Calculated properties

| Formula | Symmetry | System | Theory | Density of states within about 0.4 eV of the Fermi energy [states/eV per atom] |
|---|---|---|---|---|
| La2Ir3CuAl4 intermetallic | C222, no. 21 | neutral copper-on-lanthanum antisite, 30 atoms per supercell | r2SCAN+SOC | 0.558 |